vdW-DF-cx run on ordered Mg0.125Hg0.125Zn0.75S0.5Te0.5 [Pm, monoclinic] (remark: doubtful: it includes the strain energy of another functional's geometry) finished: energy of mixing from MgZn3S2Te2 and HgZn3S2Te2 in the R3m structure = -6.035 meV/atom